DFT results

We ran LAK on r2SCAN geometries on an In atom (bonded to 4 O at 2.03 to 2.08 Å) in In-Ga-Zn oxide (amorphous, 2:2:1 metal atomic ratio) (no defects, quench #6) (remark: such values missed their lab check, which had only other elements; a learned potential made the glass) and found that its quadrupole coupling C_Q of ¹¹⁵In is -222 MHz.
We ran r2SCAN+rVV10 on one H2 molecule in Si36O75H6 model of amorphous SiO2 with a 1:6 OH-to-Si ratio (transition state with closest guest–host pair H···O at 2.40 Å, in one cell's bottleneck, bounded by a ring of 12 Si plus 12 O and centred 2.43 Å from the nearest atom of the glass without the guest) (remark: the glass is a bond-switching model) and found that its harmonic wavenumber of the guest with the glass held still (highest mode) is 4400 cm-1, its harmonic wavenumber of the guest with the glass held still (2nd highest mode) is 550 cm-1, its harmonic wavenumber of the guest with the glass held still (3rd highest mode) is 350 cm-1, its harmonic wavenumber of the guest with the glass held still (4th highest mode) is 290 cm-1 and its harmonic wavenumber of the guest with the glass held still (5th highest mode) is 220 cm-1.
When the splitting of surface-bound Ta(CH3O)(NH) into surface-bound Ta(CH3O) and NH on the nitrogen-terminated (10-11) face of the epsilon phase of TaN is calculated with harmonic transition-state theory on rev-vdW-DF2 (remark: this method missed its lab check on barriers; the saddle has no imaginary mode on a rigid slab), the log10 of the forward rate constant in s⁻¹ (200 °C) is 4.8, the log10 of the forward rate constant in s⁻¹ (300 °C) is 6.1, the log10 of the forward rate constant in s⁻¹ (400 °C) is 7.1 and the log10 of the backward rate constant in s⁻¹ (300 °C, per site at unit coverages) is 7.8.
When 3C-SiC (space group F-43m) doped with 1.8×10²¹ cm⁻³ Al occupying 3.7% of the C sites (neutral dopants in a periodic supercell, undoped r2SCAN lattice parameters, without SOC) is calculated with TASK on r2SCAN geometries (remark: not checked against measurements; the valence band edge is ill-defined), the calculated mean energy of the lowest minority-spin impurity band in the gap (above the valence band edge) is 0.94 eV, the calculated bottom of the lowest minority-spin impurity band in the gap (above the valence band edge) is 0.48 eV, the calculated top of the lowest minority-spin impurity band in the gap (above the valence band edge) is 2.01 eV, the filling of the lowest minority-spin impurity band in the gap is 95 %, the share on Al of the lowest minority-spin impurity band in the gap is 22 % and the share on Al's neighbors of the lowest minority-spin impurity band in the gap is 36 %.
We ran scalar-relativistic r2SCAN on the fluorine–lead neutral-atom pair in isolation (head-on impact, CM-frame energies, lowest electronic state obtained) (remark: not checked against measurements; lacks spin-orbit coupling, which matters here) and found that its distance of closest approach (at 1 eV) is 1.548 Å, its distance of closest approach (at 3 eV) is 1.498 Å, its distance of closest approach (at 10 eV) is 1.382 Å, its distance of closest approach (at 30 eV) is 1.215 Å and its distance of closest approach (at 100 eV) is 0.977 Å.
When the reaction O-H* + Ru(EtCp)(NC4H4) → O-Ru(EtCp)* + pyrrole (Ru(EtCp)(NC4H4) = (ethylcyclopentadienyl)(pyrrolyl)ruthenium) at a full inhibitor layer of bis(dimethylamino)dimethylsilane (bound by SiMe2(NMe2)2 + H* → SiC4H12N* + C2H7N; 0.7 per nm²) on methylated amorphous SiO2 (a model of SiOCH), with 2.8 Si-CH3 and 1.4 OH per nm² (1.45 nm² cell) is calculated with rev-vdW-DF2//r2SCAN+rVV10 (remark: not checked against measurements; one patch of a glass that a learned potential made; the slab may have a lower form), the reaction energy (from the separated reactants to the adsorbed products) is 0.55 eV and the reaction energy (from the separated reactants to the separated products) is 1.34 eV.
When N on O's site in amorphous Ga-Zn oxide (Ga:Zn = 1:5) (at an O site originally bonded to Ga at 1.80 Å, Ga at 1.82 Å, Zn at 1.96 Å, Fermi level at the conduction band minimum, against ½N2 and ½O2) is calculated with DD-PBE0 (remark: a learned potential made the glass; not checked against measurements, and a related check on crystals missed; one site in one model), the formation energy (charge -1) is 3.53 eV.
When a P4mm BaTiO3(001) ferroelectric capacitor with NiO2-terminated LaNiO3(001) top and bottom electrodes in short circuit (thickness 17 cation planes, terminated by BaO, LaNiO3 in the cubic perovskite structure strained to match the ferroelectric, abrupt junctions, single-domain state) is calculated with PBEsol on r2SCAN+rVV10 geometries (remark: the same calculation in r2SCAN+rVV10 missed its lab check; sensitive to spin; a band edge is near the Fermi level in r2SCAN+rVV10, so carriers may spill into the film; includes any change in the interface's bonding), the change in the electron barrier on polarization switching (pointing away from the electrode minus toward it) is 0.52 eV.
We ran HSE06 on r2SCAN geometries on an In atom (bonded to 5 O; 3.70 Å from the defect) at interstitial H (charge -1; as a hydroxyl; nearest metals Zn at 2.6 Å, In at 2.7 Å, In at 2.8 Å, Zn at 2.9 Å and In at 3.1 Å) in amorphous indium-zinc oxide (2:1 In:Zn) (remark: such values missed their lab check, which had only other elements; a learned potential made the glass; it may ionize in a larger cell; metals trap two of the electrons, and in HSE06 such forms are almost never as stable as charge +1) and found that its quadrupole coupling C_Q of ¹¹⁵In is 248 MHz.
When a Zn atom (bonded to 4 O at 1.88 to 2.14 Å) in amorphous In-Ga-Zn oxide (In:Ga:Zn = 1:1:2) (defect-free, quenched sample 2) is calculated with LAK on r2SCAN geometries (remark: such values missed their lab check; a learned potential made the glass; the sign means little, as η is near 1), the quadrupole coupling C_Q of ⁶⁷Zn is 25.4 MHz.
We ran RPBE//rev-vdW-DF2 on atomic F on the mixed Ni/Si-terminated NiSi(111) surface (remark: the same calculation in rev-vdW-DF2 missed its lab check on binding energies) and found that its harmonic free energy of adsorption at 10 Pa (200 °C) is -4.19 eV, its harmonic free energy of adsorption at 10 Pa (300 °C) is -3.98 eV and its harmonic free energy of adsorption at 10 Pa (400 °C) is -3.78 eV.
We ran PBEsol on HSE06 geometries on an O self-interstitial in c-indium oxide (charge +1, spin 1/2, about C1 symmetry, nucleus: O with 1 O at 1.32 Å and 2 In at 2.18 to 2.32 Å, part of the defect and with the most spin) and found that its isotropic ¹⁷O hyperfine coupling a is -21.5 MHz, its axial ¹⁷O hyperfine coupling b (A∥ = a + 2b) is -81.1 MHz, its quadrupole coupling eQVzz/h of ¹⁷O is 12.7 MHz and its net spin on the atom (in its Voronoi cell) is 0.472 electrons.
When an O atom (bonded to 3 In and 1 Ga; 3.81 Å from the defect) at an O vacancy holding one H (charge -1; as H on metal; the missing O was bonded to 2 In and 1 Ga; nearest metals Ga at 1.5 Å, In at 1.8 Å, In at 2.3 Å, Zn at 3.1 Å and Zn at 3.2 Å) in amorphous phase of InGaZnO4 (3 K/ps quench) is calculated with LAK on r2SCAN geometries (remark: such values missed their lab check; a learned potential made the glass; it may ionize in a larger cell; metals trap two of the electrons, and in HSE06 such forms are almost never as stable as charge +1), the quadrupole coupling C_Q of ¹⁷O is -2.44 MHz.
When Pb(HO2)(H2O2)(OH)(aq) + HO2⁻ = Pb(HO2)3⁻ + H2O (ligand, in any protonation state: peroxide) is calculated with DLPNO-CCSD(T)/CBS//B3LYP-D4 plus ωB97M-V/SMD solvation with no outer waters (remark: the same calculation in ωB97M-V/SMD missed its lab check; the method's mean absolute error on like measurements is 9.5 log units), the log10 of the binding constant at 25 °C is 12.0.
We ran PBEsol ΔSCF on r2SCAN+rVV10 geometries on a surface Zr atom (bonded to 6 O, and to O of the adsorbate; 1.6 Å below the adsorbate-free surface's top heavy atom) beside the adsorbed product of the step OH* + MeSO3H → O3SMe* + H2O on hydroxylated monoclinic ZrO2(-111), with 4.5 bridging OH per nm² (coverage 0.75 per nm²) (remark: its lab check passed, but had no case like this; its calibration, in a metal, may not carry over; the product may have lower forms; less sure for a transition metal in a compound) and found that its core-level Zr 3d5/2 binding energy (from the vacuum level of the adsorbate-free surface, calibrated to one measured line) is 185.55 eV.
When the reaction CH2OH* → CH2* + OH* on Rh(111) is calculated with non-spin-polarized r2SCAN+rVV10//rev-vdW-DF2 in VASP (remark: the same calculation in rev-vdW-DF2 missed its lab check; these minima needn't be the lowest), the forward barrier from the local minimum just before the transition state is 0.934 eV and the reverse barrier from the local minimum just after the transition state is 1.265 eV.
We ran DFT (LDA) on undoped tetragonal HfO2 (P42/nmc) with charge-uncompensated vacancies on 3.12% of O sites (fully relaxed Hf32O62 supercell) (remark: the same calculation in r2SCAN+rVV10 missed its lab check; functionals disagree widely) and found that its mean static permittivity (at fixed strain) is 59.1, its lowest principal static permittivity (at fixed strain) is 18.8, its middle principal static permittivity (at fixed strain) is 69.7 and its highest principal static permittivity (at fixed strain) is 88.8.
We ran DD-PBE0 on r2SCAN geometries on Sr interstitial in a-Al2O3 (ensemble mean over amorphous models, lowest-energy site in each) (remark: not checked against measurements; a learned potential made the glass; charge or spin leaves the guest in some cells; a charge between them is left out, as it didn't stay on the guest) and found that its transition level above valence band (+2/0) is 5.80 eV.
We ran transition-state theory on r2SCAN+rVV10 on the reaction HfCl4 → HfCl3* + Cl* at a full inhibitor layer of butylphosphonic acid (bound by BuPO3H2 + OH* → PC4H10O3* + H2O; 3.3 per nm²) on a-HfO2 with an OH site density of 6.7 sites/nm² (1.19 nm² surface unit cell, gas-phase pressure of 10 Pa) (remark: not checked against measurements; a lower path may exist; from a constrained structure, not a true saddle; one patch of a glass that a learned potential made; the product can fall back, so it assumes a further step that takes 1 s; the top may be a constrained point on the way into the layer; with estimated vibrations) and found that its log10 of the net rate per site in s⁻¹, ignoring competing reactions (150 °C) is -0.8, its log10 of the net rate per site in s⁻¹, ignoring competing reactions (250 °C) is -2.1 and its log10 of the net rate per site in s⁻¹, ignoring competing reactions (350 °C) is -3.9.
We ran DFT-PBEsol on LaSn2 (space group No. 65) (r²SCAN meta-GGA geometry, axes labelled b, c, a from longest to shortest) and found that its ballistic conductance per area (across the (111) plane) is 0.431 ×10¹⁵ S/m².
We ran DFT-HSE06 on an O vacancy with added H near the interface of orthorhombic Hf0.5Zr0.5O2(100) on amorphous SiO2 (0.7 Å beyond interface 1, inside orthorhombic Hf0.5Zr0.5O2) (remark: one site in one model; the passivant doesn't stay bonded at the defect; its depth differs with its charge) and found that its net spin moment (charge state +2) is 1 μB, its length of the H atom's shortest bond, to O (charge state +2) is 0.968 Å, its intrinsic atomic orbital (IAO) charge of the H atom (charge state +2) is 0.42 e and its largest Hirshfeld spin of one atom, on Zr (charge state +2) is 0.38 μB.
We ran RPBE//rev-vdW-DF2 on the reaction TiI2* → TiI* + I* on Al-terminated γ-TiAl(110) (remark: may include the slab's own magnetism) and found that its activation barrier from the adsorbed reactant is 0.86 eV.
When a surface Cu atom (bonded to 9 Cu, and to Br of the adsorbate; level with the adsorbate-free surface's top heavy atom; one of 3 alike) beside reacted HBr (split into Br (on Cu) and H (on Cu)) on bare Cu(111) (coverage 1.14 per nm²) is calculated with r2SCAN on r2SCAN+rVV10 geometries (remark: other products may be lower), the Bader charge of Cu (ground state) is 0.10 e, the Bader charge of Cu (with the core hole, counting its charge) is 0.60 e and the range of the initial-state Cu 2p3/2 shifts over the like atoms (highest less lowest) is 0.05 eV.
When an undercoordinated Si atom with three Si neighbours near the interface of an Al2O3/SiO2 stack on Si(001) (d = 0.7 Å into Si, interface 4: lower Si(001)/SiO2) is calculated with DFT-HSE06 (remark: one site in one model; this method failed its lab check), the effective correlation energy U (charge 0) is 0.89 eV.